Simulation summary

GaZrTe₃ [R-3], (0001) surface plane
functional: r2SCAN+rVV10
surface energy: 0.16 J/m2

Cu₂Te₃ [C2/m]
functional: r2SCAN+rVV10
magnetic moment: 0.00 μB per atom

ordered Mg₀.₅Zn₀.₅O [Cmmm], (110) surface plane
functional: r2SCAN+rVV10
ionization potential (semilocal DFT): 6.53 eV
electron affinity χ from a semilocal functional: 3.99 eV

ordered Mg₀.₅Cd₀.₅As₂ [P222₁]
functional: r2SCAN meta-GGA
mass density: 4.86 g/cm³
formation energy with respect to competing phases: 26 meV/atom
cohesive energy (E_coh): 2.66 eV per atom